Crystal & Case & Theory & Remark & C 1s core-electron binding energy (CEBE) from the adsorbate-free substrate's vacuum level on a scale anchored to one measured line [eV] \\
\hline
dried a-SiO2 slab with a free OH coverage of 1.4 nm⁻² and strained Si exposed at the surface & C atom (in C5H5; bonded to H and 2 C; one of 4 alike) of reacted MgCp2 (split into C5H5Mg (on O) and C5H5 (on Si)), coverage 0.69 per nm² & HSE06 ΔSCF on r2SCAN+rVV10 geometries & its lab check passed, but had no case like this; one small patch, and a learned potential made the glass; the surface is metastable, as it has a lower form; other products may be lower & 290.15 \\